Computed values

Formula; Symmetry; Functional; Remark; Result
BaSr2La3N3O3; Cm; DFT-PBEsol; doubtful: it relaxed to a cell whose proportions differ from the given one's by over 8%; "reciprocal of the direction-averaged inverse hole effective mass 1.168 mₑ; polycrystalline shear modulus in the Voigt-Reuss-Hill approximation 33.11 GPa; modulus of elasticity (Hill average) 89.44 GPa; highest zone-center phonon frequency of the computed cell 454.9 1/cm; mixing energy relative to BaLaNO and SrLaNO in the R3m structure 2.980 meV per atom; ν (Hill average) 0.350"
La2AgSi; Fm-3m; MS0; -; ΔHf -0.39 eV/atom
Ti3Ge; Cmcm; AM05; -; theoretical electronic band gap 0.00 eV
ScFe4Au; F-43m; r²SCAN+rVV10; -; "density of states within about 0.2 eV of the Fermi energy 0.669 states/eV per atom; electron spin polarization in an energy window around EF -68.01 %; largest local spin magnetic moment μ_spin 2.671 μB"